Simulation summary

Formula	Symmetry	Case	Functional	Remark	Result
trigonal MgCu8In3	P3m1	lead replacing indium (Pb_In) (next to 12 Cu, 3 In and 1 Mg), 1 out of 9	DFT-HSE06	-	density of states within about 0.4 eV of the Fermi energy 0.186 states/eV per atom
triclinic MoVS3Se	P1	niobium replacing molybdenum (Nb_Mo) (next to 4 S and 2 Se), 1 out of 4	HSE06+D3(BJ)	-	density of states within about 0.4 eV of the Fermi energy 0.145 states/eV per atom; spin polarization ratio near the Fermi energy -36.60 %; net spin magnetization integrated over the cell 4.618 μB; maximum spin magnetic moment on a single atom 1.234 μB
rhombohedral MgNi2SbO6	R3	cadmium replacing nickel (Cd_Ni) (site 2 of 2), 1 out of 8	DFT-HSE06	-	density of states within about 0.4 eV of the Fermi energy 0.063 states/eV per atom; spin polarization ratio near the Fermi energy 100 %; net spin magnetization integrated over the cell 10 μB; maximum spin magnetic moment on a single atom 1.671 μB
ZrSnS2Te2	P3m1	In substituting for Sn (next to 6 S), 1 in 8	DFT (LDA)	-	density of states within about 0.4 eV of the Fermi energy 0.330 states/eV per atom
TiV2NbO8	Pm	S substituting for O (site 4 of 8), 1 in 16	WC	-	density of states within about 0.4 eV of the Fermi energy 0.295 states/eV per atom; spin polarization ratio near the Fermi energy 42.19 %; net spin magnetization integrated over the cell 4.786 μB; maximum spin magnetic moment on a single atom 1.351 μB
orthorhombic Hf2Co5B4	Fmmm	ruthenium replacing cobalt (Ru_Co) (site 1 of 3), 1 out of 15	DFT-HSE06	-	density of states within about 0.4 eV of the Fermi energy 0.232 states/eV per atom
tetragonal Zr3Pd12In	P4/mmm	cadmium replacing palladium (Cd_Pd) (site 3 of 5), 1 out of 24	DFT-r2SCAN	doubtful: the average over energy may be far from the value at the Fermi level itself, and can even change the other way	density of states within about 0.4 eV of the Fermi energy 0.350 states/eV per atom
monoclinic VB3	C2/m	-	rMS-RPBEl	-	density of states within about 0.4 eV of the Fermi energy 0.178 states/eV per atom
Sr2Rh4InAs3	P-4m2	neutral Rh vacancy (site 2 of 3), 30-atom cell	OFR2	-	density of states within about 0.4 eV of the Fermi energy 0.606 states/eV per atom
rhombohedral SrPd2In	R-3m	-	DFT-r2SCAN	-	density of states within about 0.4 eV of the Fermi energy 0.455 states/eV per atom
tetragonal Co2PtTe4	I4_1/amd	phosphorus replacing tellurium (P_Te), 1 out of 16	DFT-HSE06	-	density of states within about 0.4 eV of the Fermi energy 0.323 states/eV per atom
rhombohedral Mg4Pd5Bi4	R3m	-	MS-B86bl	-	density of states within about 0.4 eV of the Fermi energy 0.350 states/eV per atom
tetragonal YPt3As	I4mm	-	DFT-r2SCAN	-	density of states within about 0.4 eV of the Fermi energy 0.411 states/eV per atom
orthorhombic Ta2Ru5As	Pbam	titanium replacing tantalum (Ti_Ta), 1 out of 8	DFT-HSE06	-	density of states within about 0.4 eV of the Fermi energy 0.255 states/eV per atom
tetragonal Y2MnPt3Si4	P-4m2	-	DFT-PBEsol	-	density of states within about 0.4 eV of the Fermi energy 0.554 states/eV per atom
tetragonal Ti5Se4	I4/m	lanthanum replacing titanium (La_Ti) (7-fold site), 6.67% La doping	DFT-r2SCAN	-	density of states within about 0.4 eV of the Fermi energy 0.757 states/eV per atom
cubic RuZn6	Fm-3m	-	r²SCAN+SOC	-	density of states within about 0.4 eV of the Fermi energy 0.338 states/eV per atom
monoclinic Ta2PdSe6	C2/m	-	DFT-HSE06	-	density of states within about 0.4 eV of the Fermi energy 0.121 states/eV per atom
monoclinic Ga5AlN5As	Cm	phosphorus replacing nitrogen (P_N) (site 3 of 5), 1 out of 15	r²SCAN-L	-	density of states within about 0.4 eV of the Fermi energy 0.039 states/eV per atom
cubic Nb3Rh	Pm-3n	cobalt replacing niobium (Co_Nb), 1 out of 24	r²SCAN+rVV10	-	density of states within about 0.4 eV of the Fermi energy 0.858 states/eV per atom
cubic Sc2PdCu	Fm-3m	neutral palladium-on-scandium antisite defect (Pd_Sc), 32-atom supercell	rVV10+U	-	density of states within about 0.4 eV of the Fermi energy 0.773 states/eV per atom
tetragonal Hf5Zr2C7	I4/mmm	nitrogen replacing carbon (N_C) (next to 2 Hf and 4 Zr), 14.3% N doping	rev-vdW-DF2	-	density of states within about 0.4 eV of the Fermi energy 0.152 states/eV per atom
hexagonal Mg4Zn3	P6/mmm	-	DFT-PBEsol	-	density of states within about 0.4 eV of the Fermi energy 0.329 states/eV per atom
tetragonal TiIrCo6	P4/mmm	nickel replacing iridium (Ni_Ir), 1 out of 4	DFT-r2SCAN	doubtful	density of states within about 0.4 eV of the Fermi energy 0.845 states/eV per atom; spin polarization ratio near the Fermi energy -62.06 %; net spin magnetization integrated over the cell 38.97 μB; maximum spin magnetic moment on a single atom 1.872 μB